formula & space group & method & L* value & CIELAB a* & b* (CIELAB color) & C* (CIELAB color) \\
\hline
Cu1 Rh1 Ti4 & P4/mmm, No. 123 & r²SCAN & 83 & -5 & 6 & 8 \\
As4 Cu2 Ni2 Sr3 & P$\bar{3}$m1, No. 164 & r²SCAN & 64 & -5 & -1 & 5 \\
inverse Heusler Mn$_{2}$NiIn & - & r²SCAN & 71 & 3 & -8 & 8 \\
Al1 Sb3 Zr5 & P6$_{3}$/mcm, No. 193 & r²SCAN & 77 & 2 & 6 & 7 \\
C1 In1 Mg1 Y2 & P4/mmm, No. 123 & r²SCAN & 70 & 1 & -2 & 2 \\
Co1 Ni8 & I4/mmm, No. 139 & r²SCAN & 86 & 0.00 & -1 & 1 \\
Gd2 N3 Y1 & P$\bar{3}$m1, No. 164 & r²SCAN & 59 & 1 & 2 & 2 \\
Al1 Au1 Ca4 & P2$_{1}$/m, No. 11 & r²SCAN & 83 & -2 & 4 & 4 \\
YHfSi & P4/nmm & r²SCAN & 74 & 0.00 & -1 & 1 \\
Nb9 Ni2 S6 & P$\bar{6}$2m, No. 189 & r²SCAN & 76 & -1 & 4 & 4 \\
CaAu3Ga3 & P21/m & r²SCAN & 86 & 2 & 6 & 6 \\
Ni3 Si1 & I4/mmm, No. 139 & r²SCAN & 82 & 1 & 5 & 5 \\